First-principles data

Task: estimate the r²SCAN result for Sr2RhSn2 in No. 12.
Answer: density of states at the Fermi level with spin-orbit coupling 0.52 per eV per atom

Q: What does HSE06 give for RbZnPuSe3 in No. 63?
A: The calculated energy gap is 2.06 eV.

Q: What does r²SCAN give for Cu7Ag in No. 69?
A: The unscreened plasma energy of the conduction electrons is 8.79 eV, the smallest principal Drude plasma energy ħω_p is 8.64 eV, the plasmonic quality factor −ε1/ε2 at 633 nm is 1.3, the fraction of incident sunlight absorbed by an opaque specimen is 19 %, the VLT (10 nm film) is 41 % and the spectral extent of optical hyperbolicity is 0.00 eV.

Task: estimate the r²SCAN result for Sc2Ni4P3 in No. 189.
Answer: ΔEf -1.09 eV/atom

Q: What does GW (G₀W₀@r2SCAN) give for Li2C2N8·2H2O in No. 2?
A: The calculated lowest direct bandgap is 7.51 eV, the renormalisation factor Z at the valence-band maximum is 0.81 and the Z(CBM) is 0.82.

Q: What does r²SCAN give for La2FeRuSi2 in No. 115?
A: The mean La Bader volume is 25.7 Å^3, the mean Fe Bader volume is 13.6 Å^3, the mean Ru Bader volume is 18.9 Å^3 and the mean Si Bader volume is 20.6 Å^3.

Task: estimate the HSE06 result for CuMoF6 in No. 139.
Answer: largest sphere-integrated Mo moment magnitude 1.11 μ_B and largest sphere-integrated Cu moment magnitude 0.85 μ_B

Task: estimate the r2SCAN+rVV10 result for C8H5KO4 in No. 29.
Answer: electron effective mass along a 2.5 m₀ and electron effective mass along the c axis 7.8 m₀

Q: What does r²SCAN give for AgAu5Zn2 in Immm?
A: The Ag 4d partial density of states at the Fermi level per eV per Ag atom is 0.039, the Au 5d partial density of states at the Fermi level per eV per Au atom is 0.082 and the Zn 3d partial density of states at the Fermi level per eV per Zn atom is 0.004.

Q: What does r²SCAN give for RhGa6 in No. 15?
A: The 400–700 nm absorption cross section per volume of a sphere in water in the small-particle limit is 9.0 μm²/μm³ and the 700–1350 nm absorption cross section per volume of a sphere in water in the small-particle limit is 2.9 μm²/μm³.

Task: estimate the r2SCAN+rVV10 result for BaAuSe3 in No. 11.
Answer: VLT (10 nm film) 66 %, spectral extent of optical hyperbolicity 1.63 eV and average interband ε₂ between 800 and 2500 nm 2.3

Q: What does r²SCAN give for Sc3Cu3GeSi2 in No. 189?
A: The electric field gradient Vzz at Si is -2.12 ×10²¹ V/m² and the η of the EFG at Si is 0.00.

Task: estimate the r²SCAN result for La2ScHfAs4 in No. 10.
Answer: single-crystal elastic constant C11 155 GPa, single-crystal elastic constant C12 45.7 GPa, single-crystal elastic constant C13 62.4 GPa, single-crystal elastic constant C22 154 GPa, single-crystal elastic constant C23 62.5 GPa and single-crystal elastic constant C33 149 GPa

Task: estimate the HSE06 result for CdBeS2 in P-4m2.
Answer: calculated lowest direct bandgap 3.23 eV and calculated Eg^SOC 3.21 eV

Q: What does r²SCAN give for Na3PuV2S6 in No. 12?
A: The energy above the convex hull is 3 meV atom⁻¹, the cohesive energy is 4.32 eV/atom, the mass per unit volume is 4.28 g/cm3 and the formation energy with SOC is -1.535 eV/atom.

Task: estimate the r²SCAN result for Y6Cu2In in Immm.
Answer: ΔEf -0.27 eV/atom